{"formula": "Ge3Si4", "sg": "I-4m2", "case": "neutral Si vacancy (site 2 of 4), 28-atom cell, Ge-rich", "xc": "r2SCAN", "defect formation enthalpy ΔH_f [eV]": 3.5}
{"formula": "RhNi3", "sg": "P63/mmc", "case": "(10-10) surface, 8.8 Å film", "xc": "TM", "remark": "doubtful: it includes the strain energy of another functional's geometry", "E_surf [J/m^2]": 2.6}
{"formula": "Al₆Cu₂RuW", "sg": "#38", "case": "neutral W-on-Cu antisite defect (14-fold site), 30-atom cell", "xc": "r2SCAN+D3(BJ)-ATM", "DOS near E_F (about ±0.4 eV) [states/eV per atom]": 0.380}
{"formula": "HfN₅Zr₅", "sg": "#2", "case": "Mo replacing Zr (site 3 of 3), 1 in 15", "xc": "HSE06", "substitutional energy [eV]": 2.7}
{"formula": "Al₅AsPSb₃", "sg": "#160", "xc": "HSE06", "cell length a [Å]": 4.193, "unit-cell parameter c [Å]": 51.51, "ρ [g/cm3]": 3.849, "⟨d_NN⟩ [Å]": 2.517, "minimum nearest-neighbour distance [Å]": 2.375}
{"formula": "Ca₂Cu₄Ga₂La", "sg": "#12", "case": "(001) facet, 16.1 Å film", "xc": "PBEsol", "remark": "doubtful", "DOS near E_F (about ±0.2 eV) [states/eV per atom]": 0.714}
{"formula": "AuCdCs₂O", "sg": "#2", "case": "neutral vacancy on the Cs sublattice (3-fold site), 30-atom cell", "xc": "HSEsol", "DOS near E_F (about ±0.4 eV) [states/eV per atom]": 0.120}
{"formula": "Ni₂Rh₃", "sg": "#139", "case": "neutral Ni-on-Rh antisite defect (next to 8 Ni and 4 Rh), 25-atom cell", "xc": "r2SCAN", "near-E_F spin polarization [%]": -25.25, "cell spin magnetic moment [μB]": 21.34, "maximum site-projected spin moment [μB]": 1.001}
{"formula": "Cu₂LaP₂", "sg": "#139", "case": "(100) facet, 5.8 Å film", "xc": "r2SCAN", "DOS near E_F (about ±0.2 eV) [states/eV per atom]": 0.498}
{"formula": "SSn", "sg": "#19", "case": "(001) facet, 13.9 Å film", "xc": "WC", "remark": "doubtful: the cells may differ in a second way, such as a distortion that only some of them made, so their differences needn't come from the stated change", "valence band maximum below the vacuum level [eV]": 4.6, "measured": "SSn (Pnma): ionisation energy 4.71 eV (single crystal, 300 K, XPS)"}
{"formula": "WMo3S4Te4", "sg": "P-6m2", "case": "Bi substituting for S (next to 3 Mo), 1 in 16", "xc": "rVV10", "remark": "doubtful", "cell spin magnetic moment [μB]": 0.259, "maximum site-projected spin moment [μB]": 0.056}
{"formula": "AgAlPdPt", "sg": "#99", "case": "Ge replacing Al, 1 in 8", "xc": "r2SCAN+SOC", "DOS near E_F (about ±0.4 eV) [states/eV per atom]": 0.265}
{"formula": "Sc5TiIn6", "sg": "Immm", "case": "(001) surface, 13.3 Å film", "xc": "vdW-DF", "DOS near E_F (about ±0.2 eV) [states/eV per atom]": 0.851, "near-E_F spin polarization [%]": 2.97, "maximum site-projected spin moment [μB]": 1.240}
{"formula": "NiRh₃Ta₂", "sg": "#5", "xc": "optPBE-vdW", "cell volume per atom [Å³ per atom]": 15}
{"formula": "IrScYZn", "case": "(110)-oriented slab, about 10 Å thick, with Hf for the outermost Sc", "xc": "PBEsol", "DOS near E_F (about ±0.2 eV) [states/eV per atom]": 0.716}
{"formula": "BaNOY", "sg": "#29", "case": "(100) facet, 3.6 Å film", "xc": "HSE06", "electron affinity (EA) [eV]": 1.3}
{"formula": "zincblende SZn", "case": "Rh replacing Zn, 3.7% Rh", "xc": "LDA", "calculated E_LUMO − E_HOMO [eV]": 0.317}
{"formula": "CsCl-type RuSi", "sg": "Pm-3m", "case": "Pb substituting for Ru, 6.25% Pb", "xc": "HSE06", "DOS near E_F (about ±0.4 eV) [states/eV per atom]": 0.225}
{"formula": "GePt₉Ti₂", "sg": "#123", "case": "neutral Ti-on-Pt antisite defect (site 2 of 4), 24-atom cell, from the pure elements", "xc": "HSE06", "remark": "doubtful: it includes the strain energy of another functional's geometry", "defect formation enthalpy ΔH_f [eV]": 0.3}
{"formula": "Hf4GaAsN2", "sg": "P-6m2", "case": "(11-20) surface, 4.9 Å film", "xc": "HSE06", "work function φ [eV]": 3.6}
{"formula": "Co₂MoPt", "sg": "#119", "xc": "r2SCAN", "E_f [eV/atom]": -0.1}
{"formula": "rutile O₂Pb", "case": "Sn replacing Pb, 1 in 8", "xc": "WC", "calculated E_LUMO − E_HOMO [eV]": 0.000}
{"formula": "Zr3TaN", "sg": "Pm-3m", "xc": "r2SCAN+SOC", "DOS near E_F (about ±0.4 eV) [states/eV per atom]": 0.633}
{"formula": "CCr₂N₄Ti₃", "sg": "#160", "case": "Sn replacing Ti (site 3 of 3), 1 in 12", "xc": "r2SCAN", "DOS near E_F (about ±0.4 eV) [states/eV per atom]": 0.287, "near-E_F spin polarization [%]": -6.33, "cell spin magnetic moment [μB]": 20.15, "maximum site-projected spin moment [μB]": 2.489}
{"formula": "LaY2In3Te6", "sg": "C2/m", "case": "Sb substituting for Te (site 2 of 2), 1 in 18", "xc": "PET-OMat-S (machine-learned potential)", "substitutional energy [eV]": 1.3}
{"formula": "LaPdRuY", "sg": "#216", "xc": "MACE-MPA-0 (machine-learned potential)", "G_H [GPa]": 20.31, "E_VRH [GPa]": 56.34, "elastic stiffness c11 [GPa]": 120.8, "elastic stiffness c12 [GPa]": 64.09, "elastic stiffness c44 [GPa]": 16.22, "Poisson's ratio (Voigt–Reuss–Hill average)": 0.387}
{"formula": "CHfNZr", "sg": "#119", "case": "neutral vacancy on the Hf sublattice (next to 4 C and 2 N), 32-atom cell, from the pure elements", "xc": "r2SCAN+SOC", "remark": "doubtful: it includes the strain energy of another functional's geometry", "defect formation enthalpy ΔH_f [eV]": 6.2}
{"formula": "La₃O₆Sc₂Y", "sg": "#12", "xc": "MACE-MPA-0 (machine-learned potential)", "G_H [GPa]": 42.70, "E_VRH [GPa]": 111.3, "maximum zone-centre phonon frequency ω_max of the modelled cell [cm⁻¹]": 556.2, "energy of mixing ΔE_mix (reference states: LaYO₂ and LaScO₂, both in space group R3̄m) [meV per atom]": 17.85, "Poisson's ratio (Voigt–Reuss–Hill average)": 0.304, "longitudinal wave velocity of the polycrystalline aggregate [km s⁻¹]": 5.666}
{"formula": "GaAlBN3", "sg": "Cc", "xc": "DD-r2SCANH", "calculated maximum bandgap in the neighbourhood of the Fermi energy [eV]": 6.055, "calculated E_LUMO − E_HOMO [eV]": 6.055}
{"formula": "Br₆HgRbSc", "sg": "#149", "xc": "HSE06+SOC", "calculated maximum bandgap in the neighbourhood of the Fermi energy [eV]": 3.135, "calculated E_LUMO − E_HOMO [eV]": 3.135}
{"formula": "NbPd", "sg": "#123", "case": "(110) facet, 9.8 Å film", "xc": "BLYP", "remark": "doubtful: it includes the strain energy of another functional's geometry", "E_surf [J/m^2]": 1.5}
{"formula": "211 MAX phase AlCHf₂", "case": "(112̄0) facet, 8.1 Å film", "xc": "HSE06", "DOS near E_F (about ±0.2 eV) [states/eV per atom]": 0.508}